Simulation summary

According to PBEsol ΔSCF on r2SCAN+rVV10 geometries, a surface O atom (bonded to 3 Hf, and to Hf of the adsorbate; 0.4 Å below the adsorbate-free surface's top heavy atom) beside intact adsorbed HfCp(NMe2)3 on clean monoclinic HfO₂(1̄11) slab (adsorbed at an areal density of 0.76/nm²) (remark: its lab check passed, but had no case like this) has a core-level O 1s binding energy (from the vacuum level of the adsorbate-free surface, calibrated to one measured line) of 535.34 eV and a core-level O 1s binding-energy shift (relative to the substrate's own line) of -0.31 eV.
According to optB88-vdW//r2SCAN+rVV10, the reaction O-H* + MoCl5 → O-MoCl4* + HCl at a full inhibitor layer of trimethoxy(propyl)silane (bound by Si(nPr)(OMe)3 + H* → SiC5H13O2* + CH4O; 2.8 per nm²) on amorphous SiO₂ surface with an OH density of 4.1 nm⁻² (surface cell area 1.45 nm²) (remark: not checked against measurements; a higher saddle may lie on the way; one patch of a glass that a learned potential made; the slab has a lower form) has a transition-state energy (relative to the separated reactants) of 2.37 eV, an activation barrier (from the adsorbed state) of 3.05 eV and a shift of the transition-state energy by the inhibitor (inhibited less uninhibited surface, each at its best site) of 2.99 eV.
According to HSE06+rVV10 on r2SCAN+rVV10 geometries, one Mn atom on free-standing monolayer 1H-WS2 with O in place of one S of the upper face (remark: the same calculation in r2SCAN+rVV10 missed its lab check) has a binding energy (at its deepest site, against the free atom, positive if bound) of 0.78 eV, an energy relative to the free atom (at the transition state for passing through) of 3.64 eV, an energy relative to an adatom on the pristine sheet (at its deepest site) of -0.45 eV and an energy relative to an adatom on the pristine sheet (at the transition state for passing through) of 3.97 eV.
According to LAK on r2SCAN geometries, an O atom (bonded to 3 Ga; 3.94 Å from the defect) at an O vacancy (charge 0; the missing O was bonded to 3 Ga; nearest metals Ga at 1.5 Å, Ga at 1.7 Å, Ga at 2.0 Å, Ga at 2.8 Å and Ga at 3.1 Å) in glassy Ga₂O₃ (remark: such values missed their lab check; a learned potential made the glass) has a quadrupole coupling C_Q of ¹⁷O of 5.69 MHz.
According to r2SCAN+rVV10, a C atom (bonded to O and W, and to 3 Mo of the surface) of intact adsorbed W(CO)6 on half-monolayer (2×1) phase of O in triply coordinated sites on Mo(110) (adsorbed at an areal density of 0.89/nm²) (remark: at best metastable, as a reacted form is lower) has a bond length C-O of 1.30 Å, a bond length C-W of 2.24 Å, a shortest bond length C-Mo (to the surface) of 2.04 Å, a longest bond length C-Mo (to the surface) of 2.48 Å and a height above the adsorbate-free surface's top heavy atom of 0.6 Å.
According to HSE06-D3(BJ)//r2SCAN+rVV10, the etch step (*Si)2SiCl2 + HCl(g) → (*Si)SiCl3 + *SiH (HCl breaking the Si-Si back bond; once the site has reacted with 1 HCl) on (2×1)-reconstructed Si(100) carrying one H on every dimer atom (1.18 nm² supercell) (remark: r2SCAN+rVV10 missed its lab check on barriers; a higher saddle may lie on the way; a lower path may exist; other bonds change too) has an activation barrier (from the adsorbed state) of 1.91 eV, a transition-state energy (relative to the separated reactants) of 1.70 eV and a reverse barrier (from an intermediate) of 1.40 eV.
According to rev-vdW-DF2, NH₂NH on Ru(0001) (remark: this method missed its lab check) has a formation energy (against NH3(g) and H2(g)) of 0.04 eV.
According to r2SCAN with semicore states, an O atom (bonded to 2 In and 1 Zn at 1.96 to 2.24 Å) in amorphous In-Ga-Zn oxide (In:Ga:Zn = 1:3:6) (defect-free, quenched sample 1) (remark: such values missed their lab check; a learned potential made the glass) has a quadrupole coupling C_Q of ¹⁷O of -4.50 MHz.
At the HSE06 on r2SCAN geometries level, an In atom (bonded to 6 O at 2.13 to 2.21 Å) in glassy InGaZnO₄ (non-defective cell, melt-quench realization 6) (remark: such values missed their lab check, which had only other elements; a learned potential made the glass) shows a quadrupole coupling C_Q of ¹¹⁵In of 94 MHz.
According to r2SCAN+rVV10, a surface N atom (bonded to 5 Ti, and to Hf of the adsorbate; level with the adsorbate-free surface's top heavy atom) beside the adsorbed product of the step HfCl3* → HfCl2* + Cl* (earlier: HfCl4 dissociates at its bond to Cl) on bare TiN(100) (coverage 0.86 per nm²) (remark: the product may have lower forms) has a shortest bond length N-Ti of 2.05 Å, a longest bond length N-Ti of 2.23 Å and a bond length N-Hf (to the adsorbate) of 1.99 Å.
According to RPBE on r2SCAN geometries, the intrinsic stacking fault on (111) in Al [Fm3̄m, #225] (ε_zz = −3% (z ∥ plane normal), enthalpy at the corresponding fixed σ_zz) (remark: not checked against measurements) has a fault energy of 148 mJ/m².
At the r2SCAN level, Hg1 Pd1 [P2₁3, #198] (after r2SCAN structural relaxation) shows a ballistic conductance per area (across the (001) plane) of 0.570 ×10¹⁵ S/m², a ballistic conductance per area (across the (110) plane) of 0.574 ×10¹⁵ S/m² and a ballistic conductance per area (across the (111) plane) of 0.579 ×10¹⁵ S/m².